Task: estimate the optB88-vdW//rev-vdW-DF2 result for the surface reaction chain-C6(ads) → 2 CCC(ads) on Ru(0001) (chain-C6: a chain of bare carbon atoms) (remark: the same calculation in rev-vdW-DF2 missed its lab check).
Answer: activation barrier from the adsorbed reactant 1.25 eV

Task: estimate the optB88-vdW//rev-vdW-DF2 result for the reaction NH2NH* → NH2N* + H* on Mo(321) (remark: the same calculation in rev-vdW-DF2 missed its lab check).
Answer: activation barrier from the adsorbed reactant 0.95 eV